Computed values

Q: What does DD-RSH-CAM give for a Ru interstitial defect (Ru_i) in cubic Al4Sb3As (P-43m, No. 215) (ordered phase of the alloy)?
A: The distance from the Ru atom to its nearest neighbour, Al (charge +2) is 2.74 Å and the distance from the Ru atom to its nearest neighbour, Al (charge +1) is 2.70 Å.